crystal & system & method & remark & segregation energy from a substitutional site in bulk Cu (negative if bound) [eV] \\
\hline
fluorine at the [1-10] tilt Σ11 (332) symmetric coincidence-site-lattice grain boundary in FCC Cu & Cu substitutional site, 0.7 Å off the boundary plane, 1 solute/1.20 nm² & r²SCAN & this method missed its lab check & -0.77 \\